First-principles data

According to DD-PBE0, a +2 charged peroxide defect (self-trapped holes) in amorphous indium gallium zinc oxide (In:Ga:Zn = 10:1:1) (located within a few Å of an O atom contributing to the VBM, whose bonds to In were originally 2.04, 2.06 and 2.11 Å long) (remark: a learned potential made the glass; not checked against measurements, and a related check on crystals missed; one site in one model) has a (2+/0) thermodynamic transition level below the conduction band edge of 1.36 eV and a (2+/0) thermodynamic transition level above the valence band edge of 1.36 eV. According to BEEF-vdW on rescaled rev-vdW-DF2 geometries, a single Ge-for-Si substitution in the terminating Co/Si plane of CoSi(100) (remark: the same calculation in rev-vdW-DF2 missed its lab check on pure metals) has a segregation energy ΔE_seg referenced to a like site 4.4 Å beneath the surface (negative values favour this site) of -0.85 eV. According to RPBE on rescaled r²SCAN geometries, a freestanding nanowire (growth direction [100], diameter 1.06 nm) of Ta in No. 229 (periodic cell containing 16 atoms) (remark: run without spin, though it may be magnetic) has an electronic density of states at the Fermi energy, N(E_F) of 1.45 states/(eV atom). According to r²SCAN+rVV10, a parallel bilayer of MoS2 with its upper layer shifted 5/12 of the cell's long diagonal from AbA AbA stacking (at +4% biaxial strain, sites lettered from the bottom, anions in capitals, AbA BcB is at 1/3) (remark: not checked against measurements) has a stacking energy relative to AbA BcB of 9.69 meV per unit cell, an interlayer separation measured between the facing planes of atoms of 3.113 Å and an electrostatic potential difference (vacuum above minus vacuum below) of -42.3 mV. At the B2GP-PLYP-D3(BJ)//ωB97X-D3(BJ) level, the gas-phase ion-pair formation e⁻ + ZrCl4(SMe2) → ZrCl3(SMe2)⁺ + Cl⁻ + e⁻ (remark: not checked against measurements) shows a 0 K thermochemical threshold energy of 7.32 eV. According to harmonic transition-state theory on rev-vdW-DF2, the elementary step COOH* → CO2* + H* on Si-terminated MoSi2(10-11) (hexagonal phase) (remark: this method missed its lab check on barriers) has a log10 of the reverse reaction rate per site in s⁻¹ at unit coverages and 300 °C of 3.4. According to RPBE + transition-state theory with a kT/h prefactor, a regular Zn-O bond near the interface of amorphous Al2O3 on amorphous InGaZn4O7 (0.2 Å into the amorphous Al2O3 from interface 1, total charge 0, reaction: Zn-O + H2O → Zn-OH + H-O) (remark: one path at one site in one model; not checked against measurements) has a log10 of the ZPE-corrected forward rate constant in s⁻¹ at 125 °C of -5.8, a log10 of the ZPE-corrected forward rate constant in s⁻¹ at 400 °C of 2.1, a log10 of the ZPE-corrected reverse rate constant in s⁻¹ at 125 °C of -3.9 and a log10 of the ZPE-corrected reverse rate constant in s⁻¹ at 400 °C of 3.2. At the r²SCAN-D4//ωB97X-D3(BJ) level, gaseous Mo(iPrCp)⁻ (septet, anion of: (isopropylcyclopentadienyl)molybdenum) (remark: the singlet is spin-contaminated, so the true gap may differ much) shows an electronic energy of the singlet relative to the septet of 0.87 eV.